DFT results

CoSr2O4 [I4/mmm]
functional: r2SCAN+U
formation energy per atom: -2.27 eV per atom